Simulation summary

[BEEF-vdW on rescaled rev-vdW-DF2 geometries] a layer of atomic N on the Al-terminated Al3Ti(110) surface, 10.0 N atoms/nm² (remark: the same calculation in rev-vdW-DF2 missed its lab check on pure metals; the layer reconstructs the surface, and other reconstructions may be lower; metastable, as a structure with a displaced host atom lies over 1 eV lower): mean adsorption energy per N atom (N taken from gaseous NH3 minus 3/2 H2, negative if exothermic) = -0.25 eV
[rev-vdW-DF2] layer of atomic N on the Al-terminated γ-TiAl(110) surface, indices of the four-atom cell, 4.4 N atoms/nm² (remark: this method missed its lab check on pure metals): mean adsorption energy per N atom (N taken from gaseous NH3 minus 3/2 H2, negative if exothermic) = -0.91 eV
[RPBE on rescaled rev-vdW-DF2 geometries] atomic N overlayer on the Al-terminated (100) facet of NiAl, N coverage of 10.6 atoms/nm² (remark: the same calculation in rev-vdW-DF2 missed its lab check on pure metals; the clean slab may be magnetic): mean adsorption energy per N atom (N taken from gaseous NH3 minus 3/2 H2, negative if exothermic) = -0.19 eV
[RPBE on rescaled rev-vdW-DF2 geometries] layer of atomic N on the Mo/Si-terminated tetragonal MoSi2(110) surface, N coverage of 9.3 atoms/nm² (remark: the same calculation in rev-vdW-DF2 missed its lab check on pure metals; the layer reconstructs the surface, and other reconstructions may be lower; metastable, as a structure with another adatom moved lies lower): mean adsorption energy per N atom (N taken from gaseous NH3 minus 3/2 H2, negative if exothermic) = 0.63 eV